Simulation summary

Al4Sb3As (P-43m), interstitial gold (Au_i), alloy with ordered site occupancies by DD-RSH-CAM (remark: a lower state may be missing; a charge may not be stable; this method missed its lab check on levels) → zero phonon line (hole capture at charge 0) 1.05 eV, relaxation energy (hole capture at charge 0) 0.10 eV, mean phonon energy (hole capture at charge 0) 24 meV, classical barrier to nonradiative capture (hole capture at charge 0) 2.24 eV, emission peak if radiative (hole capture at charge 0) 0.95 eV, emission width at 300 K (hole capture at charge 0) 0.18 eV
cubic strontium titanate, vanadium dopant on a titanium site by r2SCAN with HSE06 band edges (remark: this method missed its lab check on levels) → zero phonon line (hole capture at charge 0) 2.24 eV, relaxation energy (hole capture at charge 0) 0.81 eV, mean phonon energy (hole capture at charge 0) 84 meV, lower bound on the Huang Rhys factor (hole capture at charge 0) 9.6, classical barrier to nonradiative capture (hole capture at charge 0) 0.64 eV, emission width at 300 K (hole capture at charge 0) 0.64 eV
HfZrO4 (HZO) (Cmmm), silver dopant on a zirconium site (AgZr) by DD-RSH-CAM → zero phonon line (electron capture at charge -2) 3.35 eV, relaxation energy (electron capture at charge -2) 1.09 eV, mean phonon energy (electron capture at charge -2) 75 meV, lower bound on the Huang Rhys factor (electron capture at charge -2) 14.5, classical barrier to nonradiative capture (electron capture at charge -2) 1.16 eV, emission peak if radiative (electron capture at charge -2) 2.25 eV
Al7GaN8 (Cm), barium dopant on an aluminum site (BaAl), ordered compound, not a random alloy, Wyckoff site 2a, 4 × N at d_avg = 1.90 Å by DD-RSH-CAM (remark: a lower state may be missing; this method missed its lab check on levels) → zero phonon line (electron capture at charge 0) 3.76 eV, relaxation energy (electron capture at charge 0) 0.82 eV, mean phonon energy (electron capture at charge 0) 68 meV, lower bound on the Huang Rhys factor (electron capture at charge 0) 12.1, classical barrier to nonradiative capture (electron capture at charge 0) 2.63 eV, emission peak if radiative (electron capture at charge 0) 2.94 eV
AlGa3P4 (P-43m), silver dopant on a gallium site (AgGa), alloy with ordered site occupancies by HSE → zero phonon line (electron capture at charge -1) 1.28 eV, relaxation energy (electron capture at charge -1) 0.18 eV, mean phonon energy (electron capture at charge -1) 33 meV, lower bound on the Huang Rhys factor (electron capture at charge -1) 5.5, classical barrier to nonradiative capture (electron capture at charge -1) 1.65 eV, emission peak if radiative (electron capture at charge -1) 1.10 eV
trigonal lithium niobate, silver dopant on a lithium site (AgLi) by HSE (remark: a less sure level; a charge may not be stable) → zero phonon line (electron capture at charge +1) 3.37 eV, relaxation energy (electron capture at charge +1) 1.39 eV, mean phonon energy (electron capture at charge +1) 59 meV, lower bound on the Huang Rhys factor (electron capture at charge +1) 23.4, classical barrier to nonradiative capture (electron capture at charge +1) 0.70 eV, emission peak if radiative (electron capture at charge +1) 1.98 eV
AlGa7As8 (F-43m), platinum dopant on a gallium site (PtGa), ordered compound, not a random alloy, Wyckoff site 4a, 4 × As at d_avg = 2.46 Å by DD-RSH-CAM → zero phonon line (electron capture at charge 0) 0.90 eV, relaxation energy (electron capture at charge 0) 0.10 eV, mean phonon energy (electron capture at charge 0) 25 meV, lower bound on the Huang Rhys factor (electron capture at charge 0) 4.0, classical barrier to nonradiative capture (electron capture at charge 0) 1.56 eV, emission peak if radiative (electron capture at charge 0) 0.79 eV
Al3InAs4 (P-43m), interstitial chlorine (Cl_i), alloy with ordered site occupancies by r2SCAN with HSE06 band edges (remark: a lower state may be missing) → zero phonon line (electron capture at charge 0) 1.50 eV, relaxation energy (electron capture at charge 0) 1.34 eV